DFT results

sulfur dioxide (SO$_2$) in C2/c was studied in optPBE-vdW, where its theoretical minimum direct band gap equals 2.027 eV.
Within GW (G0W0 from HSE06), POFCl$_2$ in P2$_1$/c (at p = 8 GPa) is found to have a theoretical minimum direct band gap of 9.316 eV.
RhScBr$_6$ in C2 (keeping the RhAlBr$_6$ lattice) was studied in LC-ωPBE, where its theoretical minimum direct band gap equals 8.225 eV.
NaAlSe$_2$ in C2/c (-1.6% (001) biaxial strain) was studied in r2SCAN, where its theoretical minimum direct band gap equals 3.298 eV.
Ca$_2$MgTe$_2$S in Immm was studied in BEEF-vdW, where its theoretical minimum direct band gap equals 2.151 eV.
gallium germanium telluride (GaGeTe) in C2/m (uniaxial [100] strain of +2.25%) was studied in HSE06, where its theoretical minimum direct band gap equals 0.643 eV.
YSc2In3Se6 in C2/m was studied in HSE06, where its theoretical minimum direct band gap equals 1.310 eV.
Within mTASK, InGaBP3 in P3m1 (-0.5% biaxial strain in the (0001) plane) is found to have a theoretical minimum direct band gap of 0.934 eV.